Crystal  Space group  Functional  Lowest optical phonon at the zone centre (negative if imaginary) [cm⁻¹]
trigonal ordered In<sub>0.5</sub>Ga<sub>0.5</sub>P  P3m1, No. 156  GFN1-xTB (tight binding)  40.66